Calculated properties

compound, case, functional, remark, result
reaction Ni(acac)* → Ni(CH3C(O)CC(CH3)O)* + H* on Al/Ni-terminated NiAl(110), acac: acetylacetonate, harmonic transition-state theory on rev-vdW-DF2, "this method missed its lab check on barriers; the barrier may be too low, as DFT didn't follow the whole path", "log10 of the forward rate constant in s⁻¹ (200 °C) 3.6; log10 of the forward rate constant in s⁻¹ (300 °C) 5.3; log10 of the forward rate constant in s⁻¹ (400 °C) 6.5; log10 of the backward rate constant in s⁻¹ (300 °C, per site at unit coverages) 4.9"
reaction SiH3SiH2* → SiH3* + SiH2* on Mo/Si-terminated tetragonal MoSi2(110), -, harmonic transition-state theory on rev-vdW-DF2, this method missed its lab check on barriers; an adsorbate has partly split, log10 of the forward rate constant in s⁻¹ (200 °C) 7.4; log10 of the forward rate constant in s⁻¹ (300 °C) 8.4; log10 of the forward rate constant in s⁻¹ (400 °C) 9.0
CH₃C(CH₃)N* → CH₃C(CH₂)N* + H* on Ni/Si-terminated NiSi(111), -, harmonic transition-state theory on optB88-vdW//rev-vdW-DF2, the same calculation in rev-vdW-DF2 missed its lab check on barriers, "log10 of the forward rate constant in s⁻¹ (200 °C) 4.9; log10 of the forward rate constant in s⁻¹ (300 °C) 6.5; log10 of the forward rate constant in s⁻¹ (400 °C) 7.5; log10 of the backward rate constant in s⁻¹ (300 °C, per site at unit coverages) 1.7"
"CH₃C(CH)CH(a) → CH₃CCH(a) + CH(a), IrAl(110), Al/Ir termination", -, harmonic transition-state theory on rev-vdW-DF2, this method missed its lab check on barriers, "log10 of the forward rate constant in s⁻¹ (200 °C) -0.6; log10 of the forward rate constant in s⁻¹ (300 °C) 1.6; log10 of the forward rate constant in s⁻¹ (400 °C) 3.1; log10 of the backward rate constant in s⁻¹ (300 °C, per site at unit coverages) 1.9"
MoO₂(NH)Br* → MoO₂(HBr)N* on the Mo/N-terminated β-Mo₂N(001) surface, -, harmonic transition-state theory on RPBE//rev-vdW-DF2, the program warned about an electronic state; a reactant or product has no intact minimum, log10 of the forward rate constant in s⁻¹ (200 °C) -7.3; log10 of the forward rate constant in s⁻¹ (300 °C) -3.6; log10 of the forward rate constant in s⁻¹ (400 °C) -1.0
reaction Ru(EtCp)(dmpd)* + O* → Ru(CH3C(CH)CHC(CH2)CH3)(EtCp)* + OH* on Ru(0001) precovered with 5.0 O per nm², "1.59 nm² cell, dmpd: 2,4-dimethylpentadienyl", harmonic transition-state theory on RPBE//rev-vdW-DF2, "may be too fast, as any rise to the separated fragments isn't counted", "log10 of the forward rate constant in s⁻¹ (200 °C, per site at unit coverages) -1.5; log10 of the forward rate constant in s⁻¹ (300 °C, per site at unit coverages) 1.0; log10 of the forward rate constant in s⁻¹ (400 °C, per site at unit coverages) 2.8"
the reaction Al(N(CH3)2)(CH3)2* → Al(CH3)2* + N(CH3)2* on Mo(321), -, harmonic transition-state theory on rev-vdW-DF2, this method missed its lab check on barriers, "log10 of the forward rate constant in s⁻¹ (200 °C) 12.1; log10 of the forward rate constant in s⁻¹ (300 °C) 12.3; log10 of the forward rate constant in s⁻¹ (400 °C) 12.4; log10 of the backward rate constant in s⁻¹ (300 °C, per site at unit coverages) 5.0; log10 of the reaction probability per collision from the gas (300 °C) 0.0"
the reaction Si3H8* → SiH3SiH2SiH2* + H* on Si-terminated Mo3Si(110), -, harmonic transition-state theory on optB88-vdW//rev-vdW-DF2, the same calculation in rev-vdW-DF2 missed its lab check on barriers; it probably has a faster way to split, log10 of the forward rate constant in s⁻¹ (200 °C) 12.0; log10 of the forward rate constant in s⁻¹ (300 °C) 12.2; log10 of the forward rate constant in s⁻¹ (400 °C) 12.4; log10 of the reaction probability per collision from the gas (300 °C) 0.0
Co(CH₃N(CH₃)CH₂CHN(CH₃)CH₃)Cl₂* → CoCl₂* + CH₃N(CH₃)CH₂CHN(CH₃)CH₃* on the Si-terminated CoSi₂(111) surface, -, harmonic transition-state theory on rev-vdW-DF2, "this method missed its lab check on barriers; a bond is so stretched that an adsorbate may be little more than its pieces; the barrier may be far too high, as the path may not begin at the reactant's lowest pose; no saddle was found on the path", log10 of the forward rate constant in s⁻¹ (200 °C) 6.4; log10 of the forward rate constant in s⁻¹ (300 °C) 7.7; log10 of the forward rate constant in s⁻¹ (400 °C) 8.7
elementary step CH₃N(C)CH₃* → N(CH₃)₂* + C* on RhAl(110) with mixed Al/Rh termination, -, harmonic transition-state theory on optB88-vdW//rev-vdW-DF2, the same calculation in rev-vdW-DF2 missed its lab check on barriers, "log10 of the forward rate constant in s⁻¹ (200 °C) -4.8; log10 of the forward rate constant in s⁻¹ (300 °C) -1.7; log10 of the forward rate constant in s⁻¹ (400 °C) 0.5; log10 of the backward rate constant in s⁻¹ (300 °C, per site at unit coverages) 10.2"
*SiH₂Cl → *SiH₂ + *Cl on NbSi₂(101̄2) (Si-terminated), -, harmonic transition-state theory on RPBE//rev-vdW-DF2, -, "log10 of the forward rate constant in s⁻¹ (200 °C) 9.4; log10 of the forward rate constant in s⁻¹ (300 °C) 10.0; log10 of the forward rate constant in s⁻¹ (400 °C) 10.4; log10 of the backward rate constant in s⁻¹ (300 °C, per site at unit coverages) 5.9"
adsorbed NH + adsorbed O → adsorbed OH + adsorbed N over W(110), -, harmonic transition-state theory on rev-vdW-DF2, this method missed its lab check on barriers, "log10 of the forward rate constant in s⁻¹ (200 °C, per site at unit coverages) -3.4; log10 of the forward rate constant in s⁻¹ (300 °C, per site at unit coverages) -0.5; log10 of the forward rate constant in s⁻¹ (400 °C, per site at unit coverages) 1.5; log10 of the backward rate constant in s⁻¹ (300 °C, per site at unit coverages) 8.5"